Task: estimate the r2SCAN + one-dimensional multiphonon theory with HSE06 coupling result for the point defect V_O in α-quartz GeO2 in P3121, no. 152 (μ_tot(q = +2) = 0 μB, μ_tot(q = +1) = 1 μB) (remark: one charge is never the lowest (negative U); one vibration describes it poorly; from an extrapolated curve; other routes probably dominate; such values missed their lab check badly, and real capture can be far faster).
Answer: direct multiphonon capture cross-section at 300 K (electron capture at charge +2) 8e-19 cm²

Task: estimate the r2SCAN meta-GGA result for vacancy-assisted Zr migration in NbAl3 in I4/mmm, no. 139 (substitutional on the Al site, paired with V_Al).
Answer: magnetic moment of Zr (at the transition state) 0 μB, relaxation volume (at the transition state) 9.1 Å³, shortest Zr-Al distance (at the transition state) 2.78 Å and shortest Zr-Nb distance (at the transition state) 2.85 Å

Q: What does HSE06-D3(BJ)//r2SCAN+rVV10 give for the etch step (*Ge)(*GeCl)(*Si)SiCl → the surface without it + SiCl2(g) (SiCl2 leaving, with its neighbour's Cl; once the site has reacted with 1 Cl2) on bare p(2×2)-reconstructed Si0.5Ge0.5(100) with buckled dimers (lateral cell size: 1.22 nm²) (remark: its k-points omit Γ, so the gap may be too wide; one random arrangement of the alloy)?
A: The calculated gap of the thin slab with its surface states (before the step) is 1.05 eV, the highest occupied level of the slab (before the step, relative to vacuum) is -5.85 eV and the lowest unoccupied level of the slab (before the step, relative to vacuum) is -4.80 eV.

Q: What does G0W0@ωB97X-D3(BJ)//ωB97X-D3(BJ) give for gaseous ZnCl2(OMe2) (name: dichloro(dimethyl ether)zinc)?
A: The binding energy of occupied level 1 (counted from the highest, with levels of like energy grouped) is 11.0 eV.